First-principles data

Crystal, Space group, Theory, Result
Fe3Ti(PO4)6, R3, r²SCAN+U, 3d-projected local density of states at the Fermi level per eV per iron atom 0.036; 3d-projected local density of states at the Fermi level per eV per titanium atom 0.031; 3p-projected local density of states at the Fermi level per eV per phosphorus atom 0.005; 2p-projected local density of states at the Fermi level per eV per oxygen atom 0.34
manganese iron germanide (Mn2Fe3Ge), I4_1/amd, r2SCAN, 3d-projected local density of states at the Fermi level per eV per manganese atom 0.41; 3d-projected local density of states at the Fermi level per eV per iron atom 0.56; 4s-projected local density of states at the Fermi level per eV per germanium atom 0.008; 4p-projected local density of states at the Fermi level per eV per germanium atom 0.24
intermetallic Y2RhSn4, Amm2, r2SCAN, 4d-projected local density of states at the Fermi level per eV per yttrium atom 0.57; 4d-projected local density of states at the Fermi level per eV per rhodium atom 0.53; 5s-projected local density of states at the Fermi level per eV per tin atom 0.057; 5p-projected local density of states at the Fermi level per eV per tin atom 0.31
intermetallic YCoGa4, Pmma, r2SCAN, 4d-projected local density of states at the Fermi level per eV per yttrium atom 0.45; 3d-projected local density of states at the Fermi level per eV per cobalt atom 0.50; 4s-projected local density of states at the Fermi level per eV per gallium atom 0.026; 4p-projected local density of states at the Fermi level per eV per gallium atom 0.11